- interstitial H atom near the interface of a HfO₂ layer on Ge(001), 0.5 Å into the Ge from interface 2, the lower (001) face of Ge against HfO2, bonded to 1 O at charge +1, bonded to 1 O at charge -1: HISS (remark: one site in one model; one charge is only metastable; the H stays a proton, with its electrons on the stack's own atoms; its depth differs with its charge; the same calculation in HSE06 missed its lab check) +1/-1 trap level above the germanium valence band edge 1.08 eV, 0/-1 trap level above the germanium valence band edge -1.46 eV
- MgZnO₂ (Pmc2₁) with Sb replacing 3.12% of the Zn atoms, a dopant density of 6.6×10²⁰ cm⁻³, long-range-ordered alloy, q = 0 dopant with periodic images, r2SCAN lattice of the undoped host, site point group m, no SOC: TASK on r2SCAN geometries (remark: not checked against measurements; another form is close in energy, and other methods may prefer it) change in energy with doping of the lowest level arising from valence band edge splitting -0.075 eV, spectral weight of the lowest VBM-derived level 35 %, energy shift upon doping of the second-lowest component of the split valence band maximum 0.031 eV, spectral weight of the second-lowest VBM-derived level 57 %
- a-GaZnO (Ga:Zn = 1:1), H atom (neighbours Ga at 1.69 Å (which has 3 O), Zn at 1.83 Å (4 O); nearest O at 2.60 and 2.81 Å) at an O vacancy holding one H (charge 0; as H on metal; the missing O was bonded to 1 Ga and 2 Zn; nearest metals Ga at 1.7 Å, Zn at 2.0 Å, Zn at 2.1 Å, Ga at 2.9 Å and Zn at 3.3 Å): DFT (r2SCAN) (remark: not checked against measurements; a learned potential made the glass; it may ionize in a larger cell; this form is never the stable one in HSE06) isotropic hyperfine coupling a_iso(¹H) 115 MHz, ¹H A-tensor principal value (smallest by absolute value) 112 MHz, middle eigenvalue of the ¹H hyperfine matrix (ordered by magnitude) 113 MHz, largest-magnitude eigenvalue of the ¹H hyperfine matrix 119 MHz
- Cl at the position of one O atom in amorphous HfO₂ between Ru(0001) electrodes, within the amorphous HfO₂ layer, d = 8.6 Å from the electrode's outermost plane, interface 1, 3 Hf neighbours, 10.5×10¹³ cm^-2: hybrid DFT (HSE06) (remark: one site in one model; run without spin) number of electrons transferred from the defect to the electrode (Bader) 0.39, length of the shortest bond formed by the Cl atom, with Hf 2.600 Å, atoms-in-molecules (AIM) net charge on the chlorine atom -0.73 e
- bixbyite indium sesquioxide, native oxygen interstitial complexed with molybdenum substituting for indium, charge 0, C1 symmetry, local vibrational mode: the 6th highest of 6, mostly of atoms other than the defect's O, in a phonon gap: DFT (r2SCAN) squared amplitude of the normalized mass-weighted eigenvector on a Mo atom 1.82 Å from the defect O 0.18, fractional contribution to the kinetic energy of the mode from one oxygen atom located 2.65 Å from the defect oxygen 0.17, fractional contribution of a nearby indium atom to the kinetic energy of the mode (greater of 2 such contributions) 0.09, normalised kinetic energy distribution (KED) weight of the In atom contributing less to the mode out of 2 nearby 0.06
- alpha-aluminium oxide, ruthenium in an interstitial position, charge +3, spin 1/2, about C1 symmetry, nucleus: Al with 6 O at 1.80 to 2.12 Å, 3.49 Å from the atom with the most spin: r2SCAN on HSE06 geometries ²⁷Al quadrupolar coupling constant 2.96 MHz, atomic spin population (Voronoi partitioning) 0.003 electrons
- monoclinic gallia, gallium vacancy complexed with sulfur substituting for oxygen, Ga site with 4 O neighbours at a mean 1.84 Å and O site with 3 Ga neighbours at a mean 1.87 Å, magnetic moment 0 μ_B at q = +1 and 1 μ_B at q = 0: DFT (r2SCAN) (remark: one charge is never the lowest (negative U); the same atoms are lower as another defect; it has rearranged away from the named sites; from an extrapolated curve; such barriers missed their lab check, and real ones can be far lower) classical activation energy for electron capture at charge +1, from the CC diagram 0.63 eV, Marcus electron-capture barrier, q = +1 0.40 eV
- N_Si + H near the SiO₂/Si(001) interface (model 3), 0.8 Å into the a-SiO₂ from interface 1: HISS (remark: one site in one model; one charge is only metastable; the passivant doesn't stay bonded at the defect; its rebonding leaves an atom further out short of a bond; its depth differs with its charge; the same calculation in HSE06 missed its lab check) -1/-2 trap level above the silicon valence band edge 2.68 eV
- H transfer to the surface (SiHI₂* → SiI₂* + H*) on the Si-terminated Mo₃Si(110) slab with a preadsorbed F layer of 14.8 atoms nm⁻², 1.35 nm² surface supercell: rev-vdW-DF2 (remark: not checked against measurements; the surface itself rearranges; the layer rearranges into a higher form than its reference, and a lower one may exist; the layer rearranges into a lower form than its reference; the layer has a lower arrangement that the search missed; may include a further rebuilding of the surface) Δ_rE for separately adsorbed species -0.44 eV
- a-InGaO (In:Ga = 2:1), Ga atom (neighbours O at 1.82, 1.85 and 1.86 Å; H at 1.57 Å; nearest metal Ga at 3.14 Å; 1.57 Å from the defect) at an O vacancy holding one H (charge -1; as H on metal; the missing O was bonded to 1 In and 2 Ga; nearest metals In at 1.7 Å, Ga at 1.9 Å, Ga at 2.4 Å, In at 3.2 Å and Ga at 3.4 Å): HSE06 ΔSCF on r2SCAN geometries (remark: not checked against measurements; a learned potential made the glass; it may ionize in a larger cell; metals trap two of the electrons, and in HSE06 such forms are almost never as stable as charge +1; without the cell's charged background, about 0.2 eV higher per unit of positive charge) XPS chemical shift ΔE_b of the Ga 2p level relative to its mean in the defect-free film -0.52 eV
- PF₃(a) → PF₂(a) + F(a) on the Al-terminated (10-11) face of Ni₂Al₃: RPBE//rev-vdW-DF2 (remark: an adsorbate has partly split; no saddle, as the path falls straight to the products; further bonds break past the saddle; the top lies below the separated reactants or products) maximum energy along the proposed reaction path, relative to the adsorbed reactant -0.06 eV
- Cl-doped GaN (P63mc, 2.78% of N sites substituted, 1.2×10²¹ cm⁻³), neutral dopants in a periodic supercell, undoped r2SCAN lattice parameters, without SOC: TASK on r2SCAN geometries (remark: the same calculation in HSE06 missed its lab check) conduction-electron optical mass m_opt 0.624 m_0, unscreened plasma energy ħω_p 2.32 eV